Calculated properties

MnAu₆Zn intermetallic [#12]
functional: DFT (r2SCAN)
ρ: 16.06 g/cc
E_compound − E_competing phases: 19 meV/atom
atomisation energy per atom: 3.33 eV per atom
density of states at the Fermi energy: 0.32 per eV per atom

Li4As2O7 [P-1]
functional: DFT (r2SCAN)
ρ: 3.17 g/cc
E_compound − E_competing phases: 12 meV/atom
atomisation energy per atom: 4.36 eV per atom

Fe2OsAl [F-43m]
functional: DFT (r2SCAN)
ρ: 10.59 g/cc
atomisation energy per atom: 5.41 eV per atom
density of states at the Fermi energy: 0.594 per eV per atom

FeP3N6 [Ibam]
functional: r2SCAN+rVV10
ρ: 3.69 g/cc
E_compound − E_competing phases: -50 meV/atom
atomisation energy per atom: 4.89 eV per atom

Tl₂NiGeO₅ [#1]
functional: r2SCAN+U
ρ: 8.00 g/cc
E_compound − E_competing phases: 61 meV/atom
density of states at the Fermi energy: 0.08 per eV per atom

beta-Ca₂SiO₄ [#14]
functional: DFT (LDA)
ρ: 3.50 g/cc
E_compound − E_competing phases: 5 meV/atom
measured: density = 3.28 g/cm³ (β, 293 K)

Ga₂SiO₅ [#194]
functional: DFT (r2SCAN)
ρ: 4.99 g/cc
E_compound − E_competing phases: 306 meV/atom
atomisation energy per atom: 5.20 eV per atom

SrMo₂O₄ (strontium molybdenum oxide) [#2]
functional: DFT (r2SCAN)
ρ: 6.43 g/cc
E_compound − E_competing phases: 61 meV/atom
atomisation energy per atom: 5.80 eV per atom

PtV₂Te₃ (platinum vanadium telluride) [#166]
functional: r2SCAN+rVV10
ρ: 8.24 g/cc
E_compound − E_competing phases: 147 meV/atom
atomisation energy per atom: 4.34 eV per atom
density of states at the Fermi energy: 0.50 per eV per atom

Sr2MnMoO6 [P21/c]
functional: r2SCAN+U
ρ: 5.46 g/cc
E_compound − E_competing phases: -14 meV/atom
measured: Sr2MnMoO6 ((NH4)3FeF6 type, Fm-3m): density = 5.516 g/cm³ (X-ray density)

RhPd2 [P4/nmm]
functional: DFT (r2SCAN)
ρ: 12.03 g/cc
E_compound − E_competing phases: 10 meV/atom
atomisation energy per atom: 4.54 eV per atom
density of states at the Fermi energy: 1.40 per eV per atom

YSc₂Ge (yttrium scandium germanide) [#62]
functional: DFT (r2SCAN)
ρ: 4.33 g/cc
E_compound − E_competing phases: 59 meV/atom
atomisation energy per atom: 4.59 eV per atom
density of states at the Fermi energy: 0.52 per eV per atom

Ti₃CrN (titanium chromium nitride) [#221]
functional: DFT (r2SCAN)
ρ: 4.94 g/cc
E_compound − E_competing phases: 116 meV/atom
atomisation energy per atom: 5.22 eV per atom
density of states at the Fermi energy: 0.79 per eV per atom

MgIrZn₂ intermetallic [#225]
functional: DFT (r2SCAN)
ρ: 10.00 g/cc
atomisation energy per atom: 3.25 eV per atom
density of states at the Fermi energy: 0.36 per eV per atom

Sc₂B (scandium boride) [#194]
functional: DFT (r2SCAN)
ρ: 3.23 g/cc
E_compound − E_competing phases: 19 meV/atom
atomisation energy per atom: 5.18 eV per atom
density of states at the Fermi energy: 0.53 per eV per atom

Sc3Zr3NiSb2 [P-62m]
functional: DFT-PBEsol
ρ: 6.26 g/cc
E_compound − E_competing phases: 47 meV/atom
density of states at the Fermi energy: 1.16 per eV per atom

Sn₃O₄ (tin oxide) [#135]
functional: r2SCAN+rVV10
ρ: 6.06 g/cc
E_compound − E_competing phases: 49 meV/atom
atomisation energy per atom: 4.74 eV per atom

Mo₂CoAs₃ (molybdenum cobalt arsenide) [#194]
functional: r2SCAN+rVV10
ρ: 8.69 g/cc
E_compound − E_competing phases: 21 meV/atom
atomisation energy per atom: 4.64 eV per atom
density of states at the Fermi energy: 0.37 per eV per atom

BiGeSe4 [P21/c]
functional: r2SCAN+rVV10
ρ: 5.66 g/cc
E_compound − E_competing phases: 65 meV/atom
atomisation energy per atom: 3.17 eV per atom

BaFeTe3 [Aea2]
functional: DFT (r2SCAN)
ρ: 5.71 g/cc
E_compound − E_competing phases: 71 meV/atom
atomisation energy per atom: 3.54 eV per atom

LiIn₂Si₂N₅ [#4]
functional: DFT (r2SCAN)
ρ: 5.19 g/cc
atomisation energy per atom: 4.78 eV per atom

Li₂AcV₂O₆ (lithium actinium vanadium oxide) [#123]
functional: DFT (r2SCAN)
ρ: 6.07 g/cc
E_compound − E_competing phases: 88 meV/atom
atomisation energy per atom: 5.81 eV per atom
density of states at the Fermi energy: 0.29 per eV per atom

PAt₃O₄ [#146]
functional: r2SCAN+rVV10
ρ: 4.20 g/cc
E_compound − E_competing phases: 117 meV/atom

BiAl2Se5 [P1]
functional: r2SCAN+rVV10
ρ: 4.97 g/cc
E_compound − E_competing phases: 47 meV/atom
atomisation energy per atom: 3.66 eV per atom

Bi₂GeSe₅ [#62]
functional: DFT (r2SCAN)
ρ: 6.58 g/cc
E_compound − E_competing phases: 31 meV/atom
atomisation energy per atom: 2.99 eV per atom

Mn₂Pt intermetallic [#65]
functional: DFT (r2SCAN)
ρ: 11.52 g/cc
E_compound − E_competing phases: 16 meV/atom
atomisation energy per atom: 4.61 eV per atom
density of states at the Fermi energy: 0.44 per eV per atom

CaMn₂Co₅ intermetallic [#129]
functional: DFT (r2SCAN)
ρ: 5.88 g/cc
E_compound − E_competing phases: 234 meV/atom
atomisation energy per atom: 3.90 eV per atom
density of states at the Fermi energy: 0.68 per eV per atom

spinel MgCr₂S₄
functional: DFT (r2SCAN)
ρ: 3.23 g/cc
E_compound − E_competing phases: -23 meV/atom
atomisation energy per atom: 4.18 eV per atom

Nb5O7 [Pmm2]
functional: DFT (r2SCAN)
ρ: 6.53 g/cc
E_compound − E_competing phases: 91 meV/atom
atomisation energy per atom: 6.77 eV per atom
density of states at the Fermi energy: 0.25 per eV per atom

Li2Ti3VN6 [Pm]
functional: DFT (r2SCAN)
ρ: 3.73 g/cc
E_compound − E_competing phases: 24 meV/atom
atomisation energy per atom: 5.69 eV per atom

Bi₂CuAlS₅ (bismuth copper aluminum sulfide) [#11]
functional: r2SCAN+rVV10
ρ: 5.39 g/cc
E_compound − E_competing phases: 103 meV/atom
atomisation energy per atom: 3.73 eV per atom

Co₂FeSbO₆ [#33]
functional: r2SCAN+U
ρ: 5.81 g/cc
E_compound − E_competing phases: 25 meV/atom